First-principles data

HSEsol run on MnFe₂PdNi₂, (110) thin film, thickness t ≈ 7 Å (ordered-cell indices), Pt substitution at the outermost Mn sites finished: net magnetic moment μ = 1.77 μ_B/atom
SOGGA11 run on Ag4CdGe2S7 (space group Cc), Cl substituting for S (site 6 of 7), 1 in 14 (remark: doubtful) finished: computed largest energy gap near the Fermi level = 0.666 eV
HSE run on CsLaSTe (space group R3m), neutral vacant cesium site (VCs), periodic cell with 28 atoms (remark: doubtful) finished: net spin magnetisation per cell = 0.000 μB, largest single-site spin moment (m_max) = 0.000 μB
r²SCAN run on NaY₂AgSe₄ (space group P2/m), neutral vacant yttrium site (VY) (site 1 of 2), periodic cell with 32 atoms finished: average outward displacement of the defect's nearest neighbors = 0.281 Å, displacement d_max of the most displaced host atom = 0.313 Å
HISS run on (010)-oriented TaPd₂ surface (space group Immm), 9.6 Å thick film finished: DOS near E_F (about ±0.2 eV) = 0.509 states/eV per atom
r²SCAN run on Cs2LuAgCl6 (space group Fm-3m), neutral Cs vacancy, 40-atom cell finished: net spin magnetisation per cell = 1 μB, largest single-site spin moment (m_max) = 0.115 μB
HSE run on MoSi7C8 (space group I-4m2), Sb substituting for Si (site 1 of 2), 1 in 14 (remark: doubtful: it includes the strain energy of another functional's geometry) finished: substitutional energy = 4.05 eV
GGA-PBEsol run on Ni2AuIn2 (space group P4/mbm) finished: elastic tensor component C33 = 127.1 GPa, elastic tensor component C44 = 66.08 GPa, Voigt-Reuss-Hill Poisson ratio ν_VRH = 0.369, longitudinal sound velocity v_l (polycrystalline) = 3.968 km/s, shear sound speed (polycrystalline) = 1.807 km/s, Debye temperature (elastic) = 242.2 K
DFT-LDA run on Hf2Zr2CoRuSi4 (space group Cm) (remark: doubtful: it includes the strain energy of another functional's geometry) finished: E_mix (ref. HfZrCoSi₂ and HfZrRuSi₂, both C2/m) = 10.04 meV/atom
DFT-LDA run on TiCr₂ (space group Fd3̄m), cobalt atom occupying a titanium lattice site (CoTi), 1 out of 8 finished: DOS near E_F (about ±0.4 eV) = 0.921 states/eV per atom, electron spin polarization in an energy window around E_F = 2.55 %, net spin magnetisation per cell = 2.981 μB, largest single-site spin moment (m_max) = 1.269 μB
PET-OMAD-S (machine-learned potential) run on Au₂In₃ (space group P6₃/mmc) finished: elastic tensor component C44 = 22.06 GPa, Voigt-Reuss-Hill Poisson ratio ν_VRH = 0.406, longitudinal sound velocity v_l (polycrystalline) = 2.907 km/s, shear sound speed (polycrystalline) = 1.157 km/s, Debye temperature (elastic) = 137.5 K
r²SCAN run on Ba₂AgSbO₆ (space group I4/m) finished: electron effective mass m* = 2.31 m₀
r²SCAN run on Ir2RhCo3 (space group P3m1), (11-20) surface, 3.9 Å film finished: DOS near E_F (about ±0.2 eV) = 0.997 states/eV per atom, electron spin polarization in an energy window around E_F = -24.59 %, largest single-site spin moment (m_max) = 2.166 μB
r²SCAN+D3(BJ)-ATM run on TaNbAgS₄ (space group P3m1), nanosheet, 1L (remark: doubtful) finished: work function Φ = 5.95 eV
MS-B86bl run on RbO2F2 (space group C2/m) finished: DOS near E_F (about ±0.2 eV) = 0.878 states/eV per atom
optB88-vdW run on CuBi, Sb substituting for Bi (11-fold site) in a sheet, 1 in 16 (remark: doubtful: it includes the strain energy of another functional's geometry) finished: substitutional energy = 0.06 eV
GGA-PBEsol run on Ag₅Au₂ (space group C2/m) (remark: doubtful: the k-mesh, or the interpolation on it, may be too coarse) finished: a-axis length = 4.983 Å, b lattice parameter = 2.850 Å
r²SCAN run on Ag₂SnGeTe₄ (space group Fmm2), neutral vacant tellurium site (VTe) (site 1 of 2), periodic cell with 32 atoms finished: DOS near E_F (about ±0.4 eV) = 0.115 states/eV per atom
r²SCAN run on NiSnSb (space group R3̄m) finished: a-axis length = 4.523 Å, c lattice constant = 21.15 Å
rVV10 run on TiSn3S6Te2 (space group P3m1), neutral Te interstitial, 36-atom cell, from the pure elements (remark: doubtful: the cells may differ in a second way, such as a distortion that only some of them made, so their differences needn't come from the stated change) finished: defect formation enthalpy ΔH_f = 1.64 eV
HSE run on Ti₄CO₅ (space group P1̄), neutral vacant oxygen site (VO) (site 3 of 3), periodic cell with 30 atoms finished: DOS near E_F (about ±0.4 eV) = 0.245 states/eV per atom
GGA-PBEsol run on MnAlF₅ (space group Cmcm), gallium atom occupying an aluminum lattice site (GaAl), 1 out of 6 finished: net spin magnetisation per cell = 30 μB, largest single-site spin moment (m_max) = 4.272 μB
r²SCAN run on Pt₁₂SnPb₃ (space group Im3̄m) finished: volume per atom = 17.0 A^3/atom
PBEsol+DMFT run on Hf3Ta2NbC6 (space group P-3m1), neutral Hf vacancy (site 1 of 2), 36-atom cell finished: maximum dynamically screened moment of a d shell in the paramagnetic state = 0.055 μB, max. instantaneous d moment = 1.632 μB
r²SCAN+D3(BJ) run on Hg₃ZrSe₂Cl₆ (space group P2₁/c), gallium atom occupying a mercury lattice site (GaHg) (site 1 of 2), 8.33% Ga doping finished: net spin magnetisation per cell = 1 μB, largest single-site spin moment (m_max) = 0.254 μB
GGA-PBEsol run on FeCoSi (space group P-62m), (10-10) surface, 20.3 Å film finished: DOS near E_F (about ±0.2 eV) = 0.992 states/eV per atom, electron spin polarization in an energy window around E_F = -60.86 %, largest single-site spin moment (m_max) = 2.369 μB
AM05 run on ZrPd₂Sb (space group P6₃/mmc), neutral vacant zirconium site (VZr), periodic cell with 32 atoms finished: DOS near E_F (about ±0.4 eV) = 0.589 states/eV per atom
GGA-PBEsol run on pyrite-type SiN₂, cadmium atom occupying a silicon lattice site (CdSi), 6.25% Cd doping finished: a-axis length = 4.486 Å, average distance from the dopant site to its 6 nearest neighbors = 2.104 Å, atomic volume change ΔΩ/Ω_0 = 3.032 %
HSE06+D3(BJ) run on Pt₅S₄Se₅Te (space group P3m1), neutral vacant platinum site (VPt) (site 2 of 5), supercell size: 45 atoms, reference: pure elements (remark: doubtful: it includes the strain energy of another functional's geometry) finished: defect formation enthalpy ΔH_f = 4.64 eV
r²SCAN run on Nb2W6Mo3 (space group C2/m), (110) surface, 8.8 Å film finished: mean nearest-neighbor separation = 2.660 Å, vertical distance between the film's topmost and bottommost nuclei = 8.256 Å, minimum nearest-neighbour distance = 2.614 Å
rMS-RPBEl run on Ta5Te2 (space group I4/mmm), sheet, 1 layer finished: DOS near E_F (about ±0.2 eV) = 0.693 states/eV per atom
r²SCAN run on (001)-oriented CsAgTeS₃ surface (space group P2₁/c), 4.1 Å thick film finished: conduction band minimum below the vacuum level = 3.62 eV